DFT results

Crystal; Case; Functional; Remark; Result
the reaction Al(CH3CH(CH2)CH3)(iPr-amd)* → Al(iPr-amd)* + CH3CH(CH2)CH3* on Al/Co-terminated CoAl(110); iPr-amd: N,N'-diisopropylacetamidinate; optB88-vdW//rev-vdW-DF2; this method puts whole depositions too far uphill; reaction energy (each species adsorbed separately) -0.17 eV
orthorhombic antipolar ZrO2 (space group No. 61, Pbca) containing cerium on 6.25% of its cation sites; 0 GPa, Zr30Ce2O64 quasirandom supercell, single configuration; r2SCAN+rVV10; -; "mean Bader charge of Ce 2.41 e; mean Bader charge of Zr 2.69 e; mean Bader charge of O -1.34 e"
gas-phase dissociative ionization e⁻ + allyl → C2H3⁺ + CH2 + 2 e⁻; parent molecule: allyl radical; ωB97M-V//ωB97X-D3(BJ); not checked against measurements; thermochemical threshold energy at 0 K 13.80 eV
cyclo[CCH2CH2CH(O)CHCH2CH2CH](ads) + O(ads) → cyclo[CCH(O)CH2CH2CCHCH2CH2](ads) + OH(ads) on Ru(0001); -; r2SCAN+rVV10//rev-vdW-DF2; the same calculation in rev-vdW-DF2 missed its lab check; activation barrier from the separately adsorbed reactants 1.48 eV